At the rev-vdW-DF2 level, atomic Al adsorbed on Al-terminated θ-CuAl2(001) precovered with 15.7 Al per nm² (in-plane cell area 1.46 nm²) (remark: this method missed its lab check on clean surfaces; the surface itself rearranges) shows a formation energy relative to the Al bulk phase of 0.18 eV and a coverage-induced change in adsorption energy from the clean surface (positive if weaker) of 0.12 eV.

At the r2SCAN+rVV10//rev-vdW-DF2 level, the TiHNF adsorbate on the N/Ti-terminated TiN(100) facet (remark: the same calculation in rev-vdW-DF2 missed its lab check) shows a formation energy taking Ti(s), HF(g), NH3(g) and H2(g) as the reference states of -2.93 eV.